Simulation summary

Zr2Fe [I4/mcm] by r2SCAN => net spin moment 0.52 μB per atom
(10-1)-oriented WLaCaLiO6 surface [P21] by r2SCAN (remark: perhaps lowered by a distortion) => specific surface energy 0.99 J/m2
CdLi2GeO4 [Pmn21] by HSE06 => net spin moment 0.00 μB per atom
(001)-oriented Ga4PtRu2 surface [I4/mmm] by r2SCAN => specific surface energy 1.19 J/m2
Ir7Ta [P4/mmm] by r2SCAN => cell volume per atom 14.5 Å³ per atom
SrTa19Ru10 [P4/mmm] by r2SCAN => formation energy from the elements -0.26 eV atom⁻¹
MoTaTe [P4/nmm] by optB86b-vdW => crystal density 10.84 g/cm3, signed distance to the hull of all other phases (positive above) 180 meV atom⁻¹, DOS(EF) 0.54 per eV per atom
Al4ZnBaSi2 [R-3m] by r2SCAN => crystal density 3.53 g/cm3, signed distance to the hull of all other phases (positive above) 43 meV atom⁻¹, E_coh per atom 3.60 eV atom⁻¹, DOS(EF) 0.18 per eV per atom
In24GeBi22Te [P-4m2] by r2SCAN+rVV10 => shear modulus 17 GPa, Young's modulus 44 GPa
Fe2SrBa2O6 [I4/mmm] by r2SCAN+U => shear modulus 53 GPa, Young's modulus 138 GPa
YBa26O26N [P-3m1] by r2SCAN0 => cell volume per atom 20.8 Å³ per atom
K2ZnSe2 [Ibam] by r2SCAN+rVV10 => B0 27 GPa